Crystal; Symmetry; Functional; Result
CuAl5Se8; C2, No. 5; r2SCAN meta-GGA; "elastic constant (C44) 37.6 GPa; elastic constant (C55) 17.0 GPa; elastic constant (C66) 38.0 GPa; elastic constant (C15) 0.4 GPa; elastic constant (C25) 0.0 GPa; elastic constant (C35) -0.2 GPa"
Na2Y2B2TeO10; P21/c, No. 14; r2SCAN meta-GGA; elastic constant (C46) 3.1 GPa